reaction Ni(tmeda)Cl2* + SiCl3* → Ni(tmeda)Cl* + SiCl4* on Ni-terminated δ-Ni2Si(100) (axes b < a < c), tmeda: tetramethylethylenediamine by harmonic transition-state theory on r2SCAN+rVV10//rev-vdW-DF2 (remark: the same calculation in rev-vdW-DF2 missed its lab check on barriers; only an estimate, as no saddle converged; further bonds break past the saddle) -> log₁₀(k1/s⁻¹), forward step, per site with θ = 1 for each adsorbed reactant, T = 200 °C 7.5, log₁₀(k1/s⁻¹), forward step, per site with θ = 1 for each adsorbed reactant, T = 300 °C 8.5, log₁₀(k1/s⁻¹), forward step, per site with θ = 1 for each adsorbed reactant, T = 400 °C 9.2, log10 of the reverse rate constant in s⁻¹ at 300 °C, per site at unit coverages 5.8
dissociation of adsorbed CHCHCHCH into CHCHCHC* and H* on Si-terminated t-MoSi₂(112) (tetragonal) by harmonic transition-state theory on r2SCAN+rVV10//rev-vdW-DF2 (remark: the same calculation in rev-vdW-DF2 missed its lab check on barriers) -> log10 of the forward rate constant in s⁻¹ at 200 °C 4.1, log10 of the forward rate constant in s⁻¹ at 300 °C 5.8, log10 of the forward rate constant in s⁻¹ at 400 °C 6.9, log10 of the reverse rate constant in s⁻¹ at 300 °C, per site at unit coverages 1.8